Formula & Space group & Method & Remark & Bulk modulus [GPa] \\
\hline
Ca2Zn2GeSn & #187 & r2SCAN & - & 51 \\
Ta3Au2 & #139 & EAM (force field) & doubtful: it relaxed to a cell whose proportions differ from the given one's by over 8% & 159 \\
AuGeAs & R3m & PBEsol & - & 63 \\
CsRbLi2S2 & #99 & SG4 & - & 21 \\
Mo4GaGe & P4/mmm & MACE-MPA-0 (machine-learned potential) & - & 222 \\
LiTiNO & Pmmn & MACE-MPA-0+D3(BJ) (machine-learned potential) & - & 148 \\
BaMgAg & #187 & PET-OMAD-S (machine-learned potential) & - & 26 \\
Na2AgPO4 & I-42m & PBEsol & - & 67 \\
Ga6P3SbAs2 & Cm & GFN1-xTB (tight binding) & - & 62 \\
Ga2Al2As3Sb & #38 & PET-MAD-S 1.6 (machine-learned potential) & - & 63 \\
LaIn2BiTeS3 & #6 & PBEsol & - & 30 \\
PbAtI & #8 & rVV10 & - & 17 \\